the step *Ru(acac)3 → *Ru(CH<sub>3</sub>C(O)CHC(CH<sub>2</sub>)O)(acac)2 + *H on the (10-11) facet of ruthenium (acac: acetylacetonate) was studied in r²SCAN+rVV10//rev-vdW-DF2 (remark: the same calculation in rev-vdW-DF2 missed its lab check; close to its periodic image, so may depend on the cell's size; the barrier may be far too high, as the path may not begin at the reactant's lowest pose), where its activation barrier relative to the adsorbed reactant equals 0.60 eV.